Calculated properties

Task: estimate the LDA result for the (110) facet of chalcopyrite GaAlAs2 in I-42d (10.0 Å slab).
Answer: ionization potential 5.23 eV

Task: estimate the r2SCAN result for the (010) facet of GaNbO4 in Pnc2 (4.7 Å slab).
Answer: ionization potential 9.00 eV

Q: What does PBEsol give for the (110) facet of OsRuP4 in P2/m (5.0 Å slab)?
A: The ionization potential is 4.77 eV.

Q: What does PBEsol give for bismuth incorporated on the platinum sublattice (next to 3 Se and 3 Te) in a sheet of Pt3Se4Te2 (on 1 of 9 sublattice sites) (remark: doubtful)?
A: The ionization potential is 4.80 eV.

Q: What does HSE06 give for the (010) facet of Y2SSe2 in Immm (11.2 Å slab)?
A: The ionization potential is 6.07 eV.

Task: estimate the r2SCAN result for the (110) facet of K5AuI4 in I4/mmm (13.9 Å slab).
Answer: ionization potential 5.47 eV

Task: estimate the SCAN+rVV10 result for a two-dimensional crystal of CoSI in C2/m (number of layers: 2).
Answer: ionization potential 5.35 eV

Q: What does mTASK give for a sheet of Bi3Sb3S2Te7 in P1 (2 layers) (remark: doubtful)?
A: The ionization potential is 4.68 eV.

Task: estimate the r2SCAN result for the (010) facet of CoPTe in Pca2_1 (5.8 Å slab).
Answer: ionization potential 5.11 eV

Q: What does LDA give for the (110) facet of CdBiS2Cl in C2/m (11.3 Å slab)?
A: The ionization potential is 6.22 eV.

Q: What does HISS+SOC give for the (100) facet of LiAg3Cl4 in I-42m (11.6 Å slab)?
A: The ionization potential is 8.70 eV.

Q: What does HSE06 give for the (001) facet of IrInO4 in P2/c (7.9 Å slab)?
A: The ionization potential is 6.62 eV.

Q: What does TM give for Cl substituting for F in a sheet of ZrP2O6F2 (1 in 6) (remark: doubtful)?
A: The ionization potential is 7.78 eV.

Q: What does PBEsol give for the (001) facet of YbBr2 in Pbcn (10.8 Å slab)?
A: The ionization potential is 3.56 eV.

Q: What does PBEsol give for a neutral Se-on-S antisite (site 2 of 2) in a sheet of Pt3TeS4Se (36-atom cell) (remark: doubtful)?
A: The ionization potential is 5.38 eV.

Task: estimate the HSE06 result for the (11-20) facet of BaCdOS in P6_3mc (4.2 Å slab).
Answer: ionization potential 5.18 eV

Task: estimate the r2SCAN result for the (11-20) surface of TlCdAsBr6 in P312 (13.9 Å film).
Answer: ionization potential 7.04 eV

Task: estimate the PBEsol result for the (100) facet of Ca2MgS3 in Immm (11.6 Å slab).
Answer: ionization potential 4.59 eV

Q: What does r2SCAN give for the (001) facet of IrPTe in Pbca (6.1 Å slab)?
A: The ionization potential is 5.25 eV.

Task: estimate the r2SCAN+rVV10 result for the (010) facet of NaMn3O6 in C2/m (4.2 Å slab).
Answer: ionization potential 5.64 eV

Q: What does HSEsol give for the (010) facet of NaAlSe2 in C2/c (8.8 Å slab)?
A: The ionization potential is 6.57 eV.

Task: estimate the r2SCAN+rVV10 result for the (110) facet of MgSO4 in I4_1/amd (11.6 Å slab).
Answer: ionization potential 8.29 eV

Q: What does MS0 give for the (100) surface of Fr2SnI4 in I4/mmm (15.3 Å film)?
A: The ionization potential is 4.67 eV.

Q: What does LDA give for a two-dimensional crystal of AlBiSe?
A: The ionization potential is 4.66 eV.

Task: estimate the HSEsol+SOC result for the (100) facet of Cd2Zn3S3Se2 in Imm2 (6.0 Å slab).
Answer: ionization potential 6.27 eV

Task: estimate the r2SCAN+D3(BJ)-ATM result for the (0001) facet of MgZrO3 in R-3 (9.4 Å slab).
Answer: ionization potential 5.82 eV

Task: estimate the LDA result for a thin (110)-oriented layer of ScCuSe2 (film thickness ~11 Å, plane indexed on the ordered lattice, S replacing the outermost Se atoms).
Answer: ionization potential 5.30 eV

Q: What does PBEsol give for the (100) facet of Bi2Se3 in P2_1/m (14.4 Å slab)?
A: The ionization potential is 5.50 eV.

Task: estimate the r2SCAN result for the (100) facet of BaLaNiRuO6 in I-4 (11.1 Å slab).
Answer: ionization potential 5.35 eV

Q: What does LDA give for the (11-20) surface of Ga3N2P in P3m1 (8.5 Å film)?
A: The ionization potential is 5.14 eV.

Task: estimate the PBEsol result for the (001) facet of CsTl4I5 in Immm (12.5 Å slab).
Answer: ionization potential 5.19 eV

Q: What does r2SCAN+rVV10 give for the (100) surface of Be2Zn3SSe4 in I-4m2 (7.6 Å film)?
A: The ionization potential is 5.86 eV.